First-principles data

Task: estimate the G0W0 with spin-orbit coupling result for tetragonal Ge1 In2 Se1 in I4̄2d, no. 122.
Answer: calculated band gap 0.22 eV

Q: What does PBEsol, with HSE06's band energies give for hexagonal ordered W₀.₅Mo₀.₅TeSe in P6̄m2, no. 187 (carriers: holes)?
A: The full-matrix-element hole mobility along the axis where it is largest is 210 cm² V⁻¹ s⁻¹, the hole mobility μ_h in the ab plane is 210 cm² V⁻¹ s⁻¹, the μ_p ∥ c (uniaxial crystal) is 35 cm² V⁻¹ s⁻¹, the μ(m*_DOS/m_0)^(3/2) for holes is 200 cm² V⁻¹ s⁻¹, the hole transport relaxation time τ_h is 100 fs and the thermopower magnitude at a hole density of 10¹⁸ cm⁻³ from the same model is 460 μV/K.